Simulation summary

## karrooite (MgTi<sub>2</sub>O<sub>5</sub>), Ga<sub>Mg</sub> defect, 16.7% Ga
r²SCAN results
lattice parameter a: 3.727 Å
b-axis length: 9.718 Å
cell parameter along the c axis: 10.04 Å
mean dopant-site bond length (CN = 6): 2.030 Å
ΔV<sub>atom</sub>/V<sub>atom</sub>: 0.100 %

## Ti5Sn3 (P63/mcm), Si substituting for Ti (8-fold site), 1 in 20
r²SCAN results
lattice parameter a: 8.061 Å
cell parameter along the c axis: 5.379 Å
mean dopant-site bond length (CN = 8): 2.777 Å
ΔV<sub>atom</sub>/V<sub>atom</sub>: -0.330 %

## ordered ZnS<sub>0.75</sub>Te<sub>0.25</sub> (R3m)
HSE results
lattice parameter a: 3.964 Å
cell parameter along the c axis: 77.86 Å

## ZrTi<sub>2</sub>N (Cmmm), Sn<sub>Ti</sub> defect, 1 in 18
r²SCAN results
lattice parameter a: 4.668 Å
b-axis length: 8.535 Å
cell parameter along the c axis: 3.070 Å
mean dopant-site bond length (CN = 2): 2.435 Å
ΔV<sub>atom</sub>/V<sub>atom</sub>: 0.980 %

## YSc<sub>2</sub>Pd<sub>3</sub> (P4/mmm)
r²SCAN results
lattice parameter a: 3.355 Å
cell parameter along the c axis: 10.14 Å
mass density: 7.245 g/cm^3
average nearest-neighbour interatomic distance: 2.869 Å
shortest interatomic distance: 2.822 Å

## TiSn<sub>3</sub>S<sub>2</sub>Se<sub>6</sub> (P3m1)
r²SCAN+D3(BJ) results
lattice parameter a: 3.725 Å
cell parameter along the c axis: 24.39 Å

## In<sub>6</sub>Sn (R-3)
GGA-PBEsol results
lattice parameter a: 14.10 Å
cell parameter along the c axis: 3.173 Å

## Pb<sub>2</sub>ZrNbO<sub>6</sub> (R3m), Au<sub>Pb</sub> defect (site 1 of 2), 1 in 8
r²SCAN results
lattice parameter a: 5.830 Å
cell parameter along the c axis: 14.20 Å
mean dopant-site bond length (CN = 3): 2.853 Å
ΔV<sub>atom</sub>/V<sub>atom</sub>: -1.079 %

## In<sub>4</sub>AlP<sub>4</sub>Sb (Cm)
r²SCAN results
lattice parameter a: 7.279 Å
b-axis length: 4.197 Å
cell parameter along the c axis: 17.43 Å
mass density: 4.611 g/cm^3
average nearest-neighbour interatomic distance: 2.530 Å
∠(a, c) of the conventional cell: 98.03 degrees

## BeHg3Te4 (Amm2), Ag substituting for Hg (site 2 of 2), 1 in 12
r²SCAN results
lattice parameter a: 4.434 Å
b-axis length: 8.961 Å
cell parameter along the c axis: 12.75 Å
mean dopant-site bond length (CN = 4): 2.718 Å
ΔV<sub>atom</sub>/V<sub>atom</sub>: -0.959 %

## Cs<sub>2</sub>AuBr<sub>7</sub> (I4/mmm)
HSE results
lattice parameter a: 8.216 Å
cell parameter along the c axis: 11.75 Å
mass density: 4.281 g/cm^3
average nearest-neighbour interatomic distance: 2.807 Å
shortest interatomic distance: 2.444 Å

## C40 VSi<sub>2</sub>
r²SCAN results
lattice parameter a: 4.534 Å
cell parameter along the c axis: 6.322 Å
mass density: 4.741 g/cm^3
average nearest-neighbour interatomic distance: 2.472 Å
shortest interatomic distance: 2.464 Å
lab value: a = 4.562 Å (hexagonal), density 4.71 g/cm³ (C40, calculated from X-ray cell)